TlI, 2D slab
functional: PBE
electron affinity χ: 2.61 eV

Be (space group P63/mmc), under biaxial strain of +1.6% in the (0001) plane
functional: PBE
N(E) within ~0.2 eV of EF: 0.061 states/eV per atom
strain energy Es: 4.735 meV/atom
half-trace of the in-plane stress tensor (compression negative): 5.830 GPa

Pb2SnTiO6 (space group R3m)
functional: LDA
computed band gap Eg: 2.48 eV

PtPdNi2Ge4 (space group Pm), uniaxial strain ∥ [001]: -3%
functional: PBE
N(E) within ~0.2 eV of EF: 0.286 states/eV per atom
strain energy Es: 4.999 meV/atom
uniaxial tensile stress (negative in compression): -3.415 GPa

Sn5S2Se2Te (space group Imm2), under biaxial strain of -0.75% in the (010) plane
functional: PBEsol
longest Sn–X distance (X = first-shell neighbor): 3.084 Å
(010) out-of-plane strain: 0.135 %

ZnSnAs2 (space group P-4m2)
functional: PBE
crystal density: 5.294 g/cm³
average nearest-neighbor distance ⟨dNN⟩: 2.531 Å
length of lattice vector a: 4.215 Å
lattice parameter c: 5.897 Å
d_min(Sn–any atom): 2.662 Å
observed: ZnSnAs2 (I-42d): density = 5.53 g/cm³ (298 K, pycnometry)

SnGe2SiO8 (space group C2/m)
functional: PBEsol+D3
remark: doubtful: it includes the strain energy of another functional's geometry
ΔHf: -2.03 eV/atom

NiCrSb (space group F-43m)
functional: PBEsol
V/N: 16.2 A^3/atom